* (001) NaSbO$_{2}$ surface (space group C2/c, No. 15), 6.6 Å film: r²SCAN ionization energy 4.95 eV
* (100) Cd$_{4}$HgTe$_{5}$ surface (space group Imm2, No. 44), 9.4 Å film: PBE ionization energy 5.23 eV
* (001) Mg$_{5}$Zn$_{2}$O$_{7}$ surface (space group C2/m, No. 12), 13.2 Å film: r²SCAN ionization energy 4.65 eV
* AgPAsI (space group Pmm2), (110) surface, 5.5 Å film: PBEsol ionization energy 4.82 eV
* Pb2Sn2SeS5, sheet: SCAN (remark: doubtful) ionization energy 6.73 eV
* Sb$_{4}$Se$_{3}$Te$_{3}$ (space group Cm, No. 8), 2D sheet, 2 layers: HSE06+D3(BJ) (remark: doubtful) ionization energy 5.47 eV
* Ge$_{2}$SSe, 2D sheet: PBE0@PBE ionization energy 4.86 eV
* CrSiTe3 (space group R-3), sheet, 2 layers: r²SCAN ionization energy 5.20 eV
* (100) Pb$_{2}$SSe surface (space group Pmn2$_{1}$, No. 31), 8.6 Å film: PBEsol ionization energy 4.55 eV
* (010) Si$_{2}$N$_{2}$O surface (space group Cmc2$_{1}$, No. 36), 8.3 Å film: PBE ionization energy 6.55 eV
* (11$\bar{2}$0) MnHgSeTe surface (space group P3m1, No. 156), 4.4 Å film: HSE06 (remark: not the ground state; doubtful: this k-mesh is coarse for a metal) ionization energy 5.69 eV
* (110) SnSiO$_{4}$ surface (space group C222$_{1}$, No. 20), 15.8 Å film: PBE0@PBE ionization energy 10.04 eV
* (010) In$_{2}$Ga$_{3}$As$_{5}$ surface (space group Cm, No. 8), 8.2 Å film: r²SCAN ionization energy 5.18 eV
* (010) Mg$_{2}$ZnO$_{3}$ surface (space group Immm, No. 71), 8.5 Å film: HSE06@PBE ionization energy 6.38 eV
* (10$\bar{1}$1) α-Al$_{2}$O$_{3}$ surface (space group R$\bar{3}$c, No. 167), 4.0 Å film: HSE06@PBE ionization energy 8.44 eV
* (100) AlTaO$_{4}$ surface (space group C2/m, No. 12), 17.4 Å film: r²SCAN ionization energy 7.86 eV